Q: What does r2SCAN+D3(BJ) give for HfEr in P-6m2?
A: The density of states within about 0.2 eV of the Fermi energy is 3.022 states/eV per atom, the mean magnitude of the group velocity on the Fermi surface is 1.310 10⁵ m/s, the spin polarization near the Fermi level is -57.87 % and the highest spin moment of any atom is 2.811 Bohr magnetons.